| formula | case | theory | remark | width (standard deviation) of the distribution of initial-state 1s shifts over gallium atoms [eV] | most negative deviation of the initial-state gallium 1s binding energy from its mean [eV] | largest upward shift of the Ga 1s core-level binding energy from its site-averaged value (initial-state model) [eV] |
|---|---|---|---|---|---|---|
| amorphous Ga-Zn oxide (Ga:Zn = 2:1) | 48 Ga atoms, defect-free, quenched sample 1 | r2SCAN meta-GGA | not checked against measurements; a learned potential made the glass | 0.27 | -0.50 | 0.75 |
| amorphous mixed oxide of indium, gallium and zinc in the atomic proportions 2:1:2 | 14 Ga atoms, defect-free, melt-quenched sample 2 | r2SCAN meta-GGA | not checked against measurements; a learned potential made the glass | 0.17 | -0.37 | 0.21 |
| amorphous InGaZnO4 generated with a cooling rate of 3 K/ps | 24 Ga atoms, defect-free, melt-quenched sample 8 | r2SCAN meta-GGA | not checked against measurements; a learned potential made the glass | 0.17 | -0.41 | 0.30 |
| amorphous In-Ga-Zn oxide (In:Ga:Zn = 2:2:1) | 28 Ga atoms, defect-free, quenched sample 6 | r2SCAN meta-GGA | not checked against measurements; a learned potential made the glass | 0.18 | -0.41 | 0.32 |
| amorphous mixed oxide of indium, gallium and zinc in the atomic proportions 3:1:1 | 14 Ga atoms, defect-free, melt-quenched sample 4 | r2SCAN meta-GGA | not checked against measurements; a learned potential made the glass | 0.28 | -0.62 | 0.52 |